First-principles data

Q: What does PBE give for tetragonal zirconia (-3.6% biaxial strain in the (110) plane, other dimensions held)?
A: The mean nearest-neighbour distance is 2.075 Å, the d_min(O–first shell) is 2.075 Å and the longest center-to-vertex distance in the O coordination polyhedron is 2.075 Å.

Task: estimate the PBE result for Cd1 Pb3 S4 in R-3m (+2% biaxial strain in the (0001) plane).
Answer: out-of-plane strain ε_⊥ for the (0001) orientation -2.011 %

Task: estimate the PET-OMAD-S (machine-learned potential) result for defect chalcopyrite cadmium gallium telluride.
Answer: Hill-averaged shear modulus G_H 17.71 GPa, aggregate Young's modulus Y (VRH) 44.20 GPa, single-crystal elastic constant C11 42.25 GPa, single-crystal elastic constant C12 18.06 GPa, single-crystal elastic constant C13 24.01 GPa and single-crystal elastic constant C33 48.52 GPa

Task: estimate the rev-vdW-DF2 result for F2 Ir1 P2 Pt1 in P3m1 (at 1.5 GPa).
Answer: near-Fermi-level density of states (DOS, window half-width ≈ 0.2 eV) 0.545 states/eV per atom

Q: What does rigid-ion Morse (force field) give for MgZn3O4 in P-4m2 (+4.5% uniaxial strain along [110], other dimensions held) (remark: without LO-TO splitting)?
A: The ω_max(Γ) is 627 cm⁻¹.

Q: What does LDA (VWN) give for Se4 Sn1 V1 in P-3m1 (-3.6% biaxial strain in the (0001) plane)?
A: The spin polarisation of the electronic states near the Fermi level is 17.13 % and the largest local magnetic moment (spin contribution) is 0.788 Bohr magnetons.

Task: estimate the WC result for Ge5 Pb1 in C2/m.
Answer: calculated energy gap 0.00 eV

Task: estimate the GFN1-xTB (tight binding) result for Co1 Ni3 Si8 in Cmmm (-1% uniaxial strain along [001]).
Answer: atomic volume 14.5 A^3/atom

Q: What does r²SCAN give for Au5 Cu3 Sn8 in C2/m (+1.5% biaxial strain in the (001) plane)?
A: The near-Fermi-level density of states (DOS, window half-width ≈ 0.4 eV) is 0.336 states/eV per atom, the E_strain is 3.618 meV atom⁻¹ and the avg. in-plane stress (+ = tension) is 1.678 GPa.

Task: estimate the PBEsol result for tungsten phosphide in P-6m2.
Answer: near-Fermi-level density of states (DOS, window half-width ≈ 0.2 eV) 0.379 states/eV per atom and average band velocity magnitude at E_F 6.872 10⁵ m/s

Q: What does PBE give for Co4Al3Si in R3 (+0.8% biaxial strain in the (0001) plane)?
A: The out-of-plane strain ε_⊥ for the (0001) orientation is -0.514 %.

Task: estimate the PBEsol result for Bi2 Co1 Li6 in P-62m.
Answer: magnetic moment 0.10 μ_B/atom